Hf3Ta2WN6 in #156 (+3% uniaxial strain along [11-20], other dimensions held) was studied in LDA, where its average DOS within approximately ±0.4 eV of the Fermi level equals 0.345 states/eV per atom. Y2Au2ZnHg2 in #2 (P-1 order with 25% unlike pairs) was studied in PBEsol (remark: doubtful: a label or description may not fit the structure that was computed), where its average DOS within approximately ±0.4 eV of the Fermi level equals 0.507 states/eV per atom and its E − E(Cm ordering) equals 14.03 meV atom⁻¹. Within SCAN, In5Zn in #51 is found to have an average DOS within approximately ±0.4 eV of the Fermi level of 0.402 states/eV per atom. Within PBEsol, LaYRh2In4 in #12 (at 1.5 GPa) is found to have an average DOS within approximately ±0.4 eV of the Fermi level of 0.506 states/eV per atom. ScTiMn2Cu8Ga4 in #139 was studied in PBEsol, where its average DOS within approximately ±0.4 eV of the Fermi level equals 0.372 states/eV per atom, its near-EF spin polarization equals 7.04 % and its maximum local spin moment equals 3.492 μB. CaHfN2 in #74 (P-1 order) was studied in r²SCAN, where its average DOS within approximately ±0.4 eV of the Fermi level equals 0.072 states/eV per atom and its E − E(R-3m ordering) equals 176.9 meV atom⁻¹. Within HSE06, NbRu4Al3 in #65 is found to have an average DOS within approximately ±0.4 eV of the Fermi level of 0.275 states/eV per atom. Within PBEsol, CoRuCu10 in #8 (Cm order) is found to have an average DOS within approximately ±0.4 eV of the Fermi level of 0.670 states/eV per atom, a near-EF spin polarization of -15.84 % and a maximum local spin moment of 1.303 μB. Within optPBE-vdW, MnNi2In3 in #123 is found to have an average DOS within approximately ±0.4 eV of the Fermi level of 0.540 states/eV per atom and a maximum local spin moment of 3.057 μB. La3TiAl2O9 in #164 (+1.5% biaxial strain in the (11-20) plane) was studied in PBEsol, where its average DOS within approximately ±0.4 eV of the Fermi level equals 0.324 states/eV per atom, its near-EF spin polarization equals 45.96 %, its maximum local spin moment equals 0.578 μB, its E(ε) − E(0) equals 4.465 meV atom⁻¹ and its mean in-plane stress σ∥ (positive = tensile) equals 4.576 GPa. Within PBEsol, Mo10CuAgAl4 in #121 is found to have an average DOS within approximately ±0.4 eV of the Fermi level of 0.628 states/eV per atom. Ga3B2SbN3As3 in #157 (at 1.5 GPa) was studied in LDA, where its average DOS within approximately ±0.4 eV of the Fermi level equals 0.211 states/eV per atom. C10H6F2AuI4N2 in #2 was studied in HSE06+D3(BJ) (remark: doubtful: the average over energy may be far from the value at the Fermi level itself, and can even change the other way), where its average DOS within approximately ±0.4 eV of the Fermi level equals 0.107 states/eV per atom. HfTi2Zn2Al2 in #12 (+0.75% biaxial strain in the (001) plane) was studied in r²SCAN (remark: doubtful: the average over energy may be far from the value at the Fermi level itself, and can even change the other way), where its average DOS within approximately ±0.4 eV of the Fermi level equals 0.697 states/eV per atom. V15Cr in Cmmm was studied in r2SCAN-L, where its average DOS within approximately ±0.4 eV of the Fermi level equals 1.584 states/eV per atom. Within HSE06, Al8N2P4SbAs in #38 (-2.25% uniaxial strain along [001], other dimensions held) is found to have an average DOS within approximately ±0.4 eV of the Fermi level of 0.027 states/eV per atom.